DFT results

A neutral O interstitial in Mg7ZnO8 (space group Cm) (32-atom cell) was studied in optB86b-vdW+U, where its theoretical widest gap near the Fermi level equals 2.941 eV and its theoretical gap between filled and empty levels equals 2.941 eV.
A Cl_S center in pyrite-type RuS2 (space group Pa-3, no. 205) (sublattice concentration 1/16) was studied in HSE06, where its theoretical widest gap near the Fermi level equals 0.359 eV, its theoretical gap between filled and empty levels equals 0.359 eV and its largest spin moment on one atom equals 0.365 μB. Measurements on undoped RuS2 (laurite, Pa-3) find a band gap of 1.4 eV (approximate value).